{"formula": "Rb2MoSe3", "sg": "C2/m", "xc": "r2SCAN+rVV10", "mean Bader charge (Rb) [e]": 0.82, "mean Bader charge (Mo) [e]": 1.11, "mean Bader charge (Se) [e]": -0.91}
{"formula": "TlI2Br6", "sg": "C2/c", "xc": "r2SCAN+rVV10", "mean Bader charge (Tl) [e]": 1.13, "mean Bader charge (I) [e]": 0.40, "mean Bader charge (Br) [e]": -0.32}